Calculated properties

G0W0@ωB97X-D3(BJ)//ωB97X-D3(BJ) predicts that gaseous GaH2(OiPr) (name: dihydrido(isopropoxo)gallium) (remark: not checked against measurements) has a binding energy of occupied level 8 (counted from the highest, with levels of like energy grouped) of 14.6 eV, a binding energy of occupied level 9 (counted from the highest, with levels of like energy grouped) of 14.7 eV, a binding energy of occupied level 10 (counted from the highest, with levels of like energy grouped) of 15.4 eV, a binding energy of occupied level 11 (counted from the highest, with levels of like energy grouped) of 16.9 eV, a binding energy of occupied level 12 (counted from the highest, with levels of like energy grouped) of 19.1 eV and a binding energy of occupied level 13 (counted from the highest, with levels of like energy grouped) of 22.4 eV.